Simulation summary

When intermetallic CrFe5Zn2 (space group I4/mmm, no. 139) is calculated with PET-OMat-S (machine-learned potential), the single-crystal elastic constant C44 is 97.45 GPa, the Poisson's ratio (Voigt–Reuss–Hill average) is 0.273, the polycrystalline longitudinal elastic wave velocity vl is 4.564 km/s, the shear sound speed (polycrystalline) is 2.552 km/s and the Debye temperature from elastic constants is 370.0 K.
We ran MACE-MPA-0 (machine-learned potential) on vanadium tantalum silicide (VTa2Si2) (space group P4/mbm, no. 127) and found that its single-crystal elastic constant C44 is 173.6 GPa, its Poisson's ratio (Voigt–Reuss–Hill average) is 0.261, its polycrystalline longitudinal elastic wave velocity vl is 6.056 km/s, its shear sound speed (polycrystalline) is 3.442 km/s and its Debye temperature from elastic constants is 465.9 K.
When intermetallic Mn2PdFe9 (space group P4/mmm, no. 123) is calculated with SevenNet-l3i5 (machine-learned potential), the single-crystal elastic constant C44 is 108.0 GPa, the Poisson's ratio (Voigt–Reuss–Hill average) is 0.333, the polycrystalline longitudinal elastic wave velocity vl is 5.348 km/s, the shear sound speed (polycrystalline) is 2.679 km/s and the Debye temperature from elastic constants is 392.4 K.
We ran EAM (force field) on intermetallic W2Cu5Pt7Pd2 (space group I-42m, no. 121) and found that its single-crystal elastic constant C44 is 94.94 GPa, its Poisson's ratio (Voigt–Reuss–Hill average) is 0.386, its polycrystalline longitudinal elastic wave velocity vl is 4.154 km/s, its shear sound speed (polycrystalline) is 1.793 km/s and its Debye temperature from elastic constants is 249.8 K.
When tungsten chromium oxide (WCrO6) (space group P4/nmm, no. 129) is calculated with PET-OMAD-S (machine-learned potential), the single-crystal elastic constant C44 is 22.49 GPa, the max. Γ phonon freq. (computed cell) is 1129 1/cm, the Poisson's ratio (Voigt–Reuss–Hill average) is 0.177, the polycrystalline longitudinal elastic wave velocity vl is 4.899 km/s, the shear sound speed (polycrystalline) is 3.069 km/s and the Debye temperature from elastic constants is 417.2 K.
We ran PET-OMat-S (machine-learned potential) on LaIrSiP (space group P4/nmm, no. 129) and found that its single-crystal elastic constant C44 is 44.67 GPa, its Poisson's ratio (Voigt–Reuss–Hill average) is 0.248, its polycrystalline longitudinal elastic wave velocity vl is 4.871 km/s, its shear sound speed (polycrystalline) is 2.821 km/s and its Debye temperature from elastic constants is 343.1 K.
We ran PET-OMat-S (machine-learned potential) on Hf3Zr3PtCu (space group R3) and found that its single-crystal elastic constant C44 is 53.73 GPa, its Poisson's ratio (Voigt–Reuss–Hill average) is 0.363, its polycrystalline longitudinal elastic wave velocity vl is 3.798 km/s, its shear sound speed (polycrystalline) is 1.759 km/s and its Debye temperature from elastic constants is 217.4 K.
When Y4CSn2 (space group I4/mmm, no. 139) is calculated with PBEsol, the single-crystal elastic constant C44 is 25.50 GPa, the Poisson's ratio (Voigt–Reuss–Hill average) is 0.254, the polycrystalline longitudinal elastic wave velocity vl is 4.788 km/s, the shear sound speed (polycrystalline) is 2.751 km/s and the Debye temperature from elastic constants is 310.1 K.
We ran r2SCAN on zirconium ruthenium nitride (ZrRu2N) (space group P4/nmm, no. 129) (in the ZrNb2N lattice) (remark: doubtful) and found that its single-crystal elastic constant C44 is 61.38 GPa, its Poisson's ratio (Voigt–Reuss–Hill average) is 0.245, its polycrystalline longitudinal elastic wave velocity vl is 4.795 km/s, its shear sound speed (polycrystalline) is 2.787 km/s and its Debye temperature from elastic constants is 370.2 K.
We ran MACE-MPA-0 (machine-learned potential) on sodium lithium iron hydride (Na2LiFeH6) (space group P-3m1, no. 164) and found that its single-crystal elastic constant C44 is 5.66 GPa, its Poisson's ratio (Voigt–Reuss–Hill average) is 0.283, its polycrystalline longitudinal elastic wave velocity vl is 5.313 km/s, its shear sound speed (polycrystalline) is 2.921 km/s and its Debye temperature from elastic constants is 437.1 K.
We ran PET-OMat-S (machine-learned potential) on hafnium titanium aluminum nitride (HfTi2Al2N5) (space group R-3m, no. 166) and found that its single-crystal elastic constant C44 is 148.5 GPa, its Poisson's ratio (Voigt–Reuss–Hill average) is 0.241, its polycrystalline longitudinal elastic wave velocity vl is 8.046 km/s, its shear sound speed (polycrystalline) is 4.699 km/s and its Debye temperature from elastic constants is 728.6 K.
When iron palladium antimonide (FePd6Sb) (space group P4/mmm, no. 123) is calculated with PET-OMat-S (machine-learned potential), the single-crystal elastic constant C44 is 61.62 GPa, the Poisson's ratio (Voigt–Reuss–Hill average) is 0.349, the polycrystalline longitudinal elastic wave velocity vl is 4.467 km/s, the shear sound speed (polycrystalline) is 2.151 km/s and the Debye temperature from elastic constants is 287.8 K.